Computed values

| Crystal | Symmetry | System | Theory | Remark | Result |
|---|---|---|---|---|---|
| Al7BN8 | Cm | interstitial Mo, an ordered alloy, in the growth that favours it most, with chemical potentials relative to the elements of 0 eV for Mo | r2SCAN with HSE06 band edges | a lower state may be missing; not checked against measurements | E_f(q = +2, EF = E_VBM) 0.27 eV; E_f(q = +1, EF = E_VBM) 1.99 eV; E_f(q = 0, EF = E_VBM) 4.40 eV; E_f(q = -1, EF = E_VBM) 8.60 eV; E_f(q = -2, EF = E_VBM) 13.30 eV; E_f(q = -3, EF = E_VBM) 18.36 eV |
| bare Ru(0001) | - | ordered monolayer of the carboxylic acid C7HF5O2 (R-COOH → RCOO* + ½ H2, R = pentafluorophenyl) | r2SCAN+rVV10 on rev-vdW-DF2 geometries | this kind of calculation missed its lab check | packing density with the lowest energy per molecule among 2.65, 3.17 and 3.97 3.97 molecules/nm² |
| gas-phase abstraction reaction between Rh(EtCp)(CO)2 and CH₃ yielding Rh(cyclo[C(CH₂CH₂)CHCHCHCH])(CO)₂ plus CH₄ | - | - | transition-state theory with Eckart tunneling on ωB97M-V//ωB97X-D3(BJ) | not checked against measurements | log10 P_rxn (per collision, T = 100 °C, high-pressure limit) -11.1; log10 P_rxn (per collision, T = 200 °C, high-pressure limit) -9.9; log10 P_rxn (per collision, T = 300 °C, high-pressure limit) -9.0; log10 P_rxn (per collision, T = 400 °C, high-pressure limit) -8.4 |
| GaN (P63mc) with Sc on 2.78% of the Ga sites (1.2×10²¹ cm⁻³) | - | periodic array of neutral dopants, at the undoped r2SCAN lattice, no spin-orbit coupling | LAK on r2SCAN geometries | not checked against measurements | VBM energy of the doped crystal relative to the pristine VBM, after alignment at the host cores -0.050 eV; spectral weight retained by the valence band edge 97 %; atom-projected weight of Sc at the valence band edge EV 0.8 %; dopant-induced CB edge shift (host-core reference) 0.057 eV; CBM spectral weight 98 %; Sc contribution to the conduction band minimum 0.4 % |
| a-InGaO (In:Ga = 2:1) | - | O atom (bonded to 1 In and 2 Ga at 1.82 to 2.14 Å), undefected host, quenched structure no. 5 | r2SCAN with semicore states | such values missed their lab check; a learned potential made the glass; the sign means little, as η is near 1 | ¹⁷O NMR quadrupolar coupling parameter C_Q 4.21 MHz |
| isomerization of adsorbed cyclo[CH(CH₃)CH₂N(CH₃)₂SiHO] to adsorbed SiHN(CH₂CH(CH₃)(O))(CH₃)₂ on the (111) facet of Ni | - | - | harmonic transition-state theory on rev-vdW-DF2 | this method missed its lab check on barriers | lg(k_fwd/s⁻¹) at 200 °C -1.5; lg(k_fwd/s⁻¹) at 300 °C 0.9; lg(k_fwd/s⁻¹) at 400 °C 2.6; log10(k_−1/s⁻¹), reverse step, T = 300 °C 9.6 |
| reaction Cu(P(CH3)3)(acac)* → Cu(acac)* + P(CH3)3* on Al-terminated θ-CuAl2(001) precovered with 16.4 H per nm² | - | 1.83 nm² cell, acac: acetylacetonate | RPBE//rev-vdW-DF2 | the saddle has no imaginary mode on a rigid slab; the surface itself rearranges; the layer rearranges into a higher form than its reference, and a lower one may exist; may include a further rebuilding of the surface | transition-state energy relative to the gas-phase reactant 1.81 eV |
| amorphous InGaZnO_x (In/Ga/Zn molar ratio 3/2/1) | - | In atom (with a share of the trapped electrons; neighbours O at 2.14, 2.26, 2.27 and 2.34 Å; nearest metal In at 3.00 Å; 4.72 Å from the defect) at interstitial H (charge -1; as a hydroxyl; nearest metals In at 2.4 Å, Zn at 2.4 Å, In at 2.5 Å, Ga at 2.6 Å and In at 3.1 Å) | LAK ΔSCF on r2SCAN geometries | not checked against measurements; a learned potential made the glass; metals trap two of the electrons, and in HSE06 such forms are almost never as stable as charge +1; without the cell's charged background, about 0.2 eV higher per unit of positive charge | EB(In 3d) − ⟨EB(In 3d, defect-free film)⟩ -0.35 eV |